Simulation summary

compound & symmetry & case & theory & result \\
\hline
Cs6PtBi2 & R-3m & - & r2SCAN & theoretical band gap 0.00 eV \\
Mn$_5$FeAs$_4$ & No. 12 & (3 1 $\bar{1}$)-oriented surface & r2SCAN & WF 4.91 eV \\
CuAsS2 & Pnma & - & HSE06 with spin-orbit coupling & theoretical band gap 1.15 eV \\
KPS2 & Cc & - & r2SCAN+rVV10 & bulk modulus 20 GPa \\
Li2Cu5S5 & R-3m & - & r2SCAN & 633 nm reflectivity contrast between light polarizations 16 points; ⟨ε$_2$^inter⟩ (λ = 800–2500 nm) 6.6; average 700–1350 nm optical absorption per particle volume for a small spherical nanoparticle in water 23.3 μm² per μm³; average 400–700 nm optical absorption per particle volume for a small spherical nanoparticle in water 8.9 μm² per μm³ \\
ordered Sn$_{0.8}$Si$_{0.2}$Te & No. 1 & - & HSE06 & theoretical band gap 0.38 eV \\
Ag$_3$NbSe$_4$ & No. 215 & temperature: 900, bands: hse06, carriers: electrons, doping: 19 & strained cells' stresses (r2SCAN+rVV10) & input longitudinal modulus for the AMSET calculation 38 GPa \\
KCaAu$_{10}$ & No. 47 & - & r2SCAN & average volume per atom 21.0 Å^3/atom \\